DFT results

1. low-density amorphous structure of InGaZnO4 at 4.75 grams per cubic centimetre, Zn atom (bonded to 4 O; 2.41 Å from the defect) at interstitial H (charge +1; as a hydroxyl; nearest metals Zn at 2.4 Å, In at 2.5 Å, Zn at 2.8 Å, Zn at 2.9 Å and Ga at 3.2 Å): LAK on r2SCAN geometries (remark: such values missed their lab check; a learned potential made the glass; includes a lasting rearrangement of the glass) C_Q(⁶⁷Zn) -29.6 MHz